1. SnPbGe$_{2}$Te$_{6}$ [P312]: DFT-LDA (remark: doubtful: the cell and its end members may not have kept one structure) formation energy referenced to the P-31m phases of SnGeTe$_{3}$ and PbGeTe$_{3}$ -3.909 meV per atom